formula; symmetry; system; functional; remark; result; lab value
monoclinic Pd7Sn3; C2/m, monoclinic; (001) biaxial strain, ε = +2%; r2SCAN; -; volume 16.8 Å³ per atom; -
trigonal Na2ThP2; P-3m1, trigonal; -; MACE-MPA-0 (machine-learned potential); -; volume 24.8 Å³ per atom; -
Au2CuIn; Fm-3m; -; r2SCAN-L; doubtful: it includes the strain energy of another functional's geometry; energy relative to the Pmmn structure 22.90 meV/atom; -
monoclinic CrPt3S8; C2/m, monoclinic; -; HSE12s; -; computed band gap 0.00 eV; -
orthorhombic BaCuZn2; Cmcm, orthorhombic; +3% (100) biaxial strain, out-of-plane dimension fixed; r2SCAN; -; "mean distance to the nearest neighbour 2.724 Å; shortest distance from Ba to its first shell of neighbours 3.271 Å; longest distance from Ba to its first shell of neighbours 3.271 Å"; -
tetragonal Ni3RhPt4; I4/mmm, tetragonal; -; PBEsol+DMFT; -; "largest lasting moment of a d shell in the paramagnet 0.413 μB; largest instantaneous moment of a d shell 1.269 μB; mass enhancement of the quasiparticles 1.666"; -
orthorhombic Fe5Co6In; Immm, orthorhombic; (001) biaxial strain, ε = +1.6%; PBEsol+DMFT; -; "largest lasting moment of a d shell in the paramagnet 2.475 μB; largest instantaneous moment of a d shell 2.713 μB"; -
monoclinic BeZnHg3Te5; Pm, monoclinic; (001) biaxial strain, ε = -3%; HSE06; -; "lattice constant a 7.485 Å; lattice constant b 4.316 Å; lattice constant c 18.83 Å; density 7.243 g/cm³; mean distance to the nearest neighbour 2.632 Å; shortest distance from Hg to its first shell of neighbours 2.768 Å"; -
tetragonal ScMn2Ga4; I4/mmm, tetragonal; -; PBEsol; -; "transverse speed of sound in a polycrystal 3.070 km/s; elastic Debye temperature 417.6 K"; -
cubic Hf4Se; Pm-3m, cubic; -; MACE-MPA-0 (machine-learned potential); -; "longitudinal speed of sound in a polycrystal 3.964 km/s; transverse speed of sound in a polycrystal 1.897 km/s; elastic Debye temperature 221.9 K"; -
CsCrV2O7; P2/c; -; PBE+U; -; computed gap between filled and empty bands at the mesh's k-points, which can be wider than the band gap (0 if under 0.1 eV) 2.19 eV; -
rhombohedral MgCd2Hg2Se5; R3m, rhombohedral; -; PET-OMat-S+D3(BJ) (machine-learned potential); -; bulk modulus 48 GPa; -
Ta2IrCo3Ni2; Cmmm; -; mBEEF; doubtful: it includes the strain energy of another functional's geometry; energy of formation -0.35 eV per atom; -
TiAgGa; P63/mmc; -; r2SCAN; -; "density 7.649 g/cm³; mean distance to the nearest neighbour 2.665 Å; lattice constant a 4.424 Å; lattice constant c 5.774 Å; mean distance from the Ag site to its 11 nearest neighbours 2.822 Å"; -
In2Ga3P5; Imm2; +0.8% biaxial strain in the (100) plane; HSE06; -; computed band gap 1.77 eV; Ga0.6In0.4P (alloy, F-43m): band gap = 1.85 eV (approximate, 30-35 nm film made by In ion implantation into GaP(111) and annealing)
orthorhombic TiWPt2Al4; Pmm2, orthorhombic; (001) biaxial strain, ε = -2%; PBEsol; -; volume 14.7 Å³ per atom; -
tetragonal VNbO5; P4/nmm, tetragonal; uniaxial [100] strain of +1.5%; r2SCAN+D3(BJ); doubtful; mean electron mass 1.54 electron masses; -
monoclinic In3GaTeS3; Pm, monoclinic; (001) biaxial strain, ε = +1%; r2SCAN; -; volume 26.5 Å³ per atom; -
MgPt4PdSb; P4/mmm; -0.75% biaxial strain in the (001) plane; r2SCAN; -; volume 16.8 Å³ per atom; -
triclinic C7H5Br2NO2; P-1, triclinic; -; optB88-vdW; doubtful; mean electron mass 5.97 electron masses; -
tetragonal AuCd2GaS4; I-42m, tetragonal; -; PET-MAD-S 1.6+D3(BJ) (machine-learned potential); -; energy of formation -0.68 eV per atom; -
TiWAl10; P312; -; r2SCAN; -; net moment 0.10 μB per atom; -
orthorhombic HgZn2Te3; Imm2, orthorhombic; -; PBEsol; -; "hole mass (harmonic mean over directions) 0.097 m_e; shear modulus (Hill average) 20.17 GPa; Young's modulus (Hill average) 53.02 GPa; Poisson's ratio (Hill average) 0.314; longitudinal speed of sound in a polycrystal 3.358 km/s"; -
orthorhombic Sn3GeO8; Pmmm, orthorhombic; (010) biaxial strain, ε = +1%; r2SCAN; -; "hole mass (harmonic mean over directions) 1.632 m_e; energy relative to the unstrained cell 3.443 meV/atom; mean in-plane stress, positive in tension 5.166 GPa"; -
monoclinic Pb4Bi4Se5Te5; Pm, monoclinic; -; LDA (VWN); -; computed band gap 0.54 eV; -
orthorhombic Zr2CoRh; Cmmm, orthorhombic; -; MACE-MPA-0 (machine-learned potential); -; bulk modulus 139 GPa; -
WPd3Cu2; P4/mmm; -1% biaxial strain in the (001) plane; EAM (force field); -; volume 14.5 Å³ per atom; -
orthorhombic CoAg5; Cmmm, orthorhombic; -; LDA; "not the ground state; doubtful: it includes the strain energy of another functional's geometry"; energy of formation 0.31 eV per atom; -
tetragonal Cu2CdGeTe4; I-4, tetragonal; -; HSE06; -; mean electron mass 0.23 electron masses; -
SrSiVSbO8; P3; -; LC-ωPBE; -; computed band gap 10.21 eV; -
orthorhombic CuCo5; Cmmm, orthorhombic; -; PBEsol; -; energy of formation 0.08 eV per atom; -
tetragonal Ti2Cu3; I4/mmm, tetragonal; (001) biaxial strain, ε = +1%; vdW-DF-cx; doubtful: the smearing may have much effect on the result; "density of states within about 0.2 eV of the Fermi level 1.053 states/eV per atom; largest spin moment on one atom 0.000 μB"; -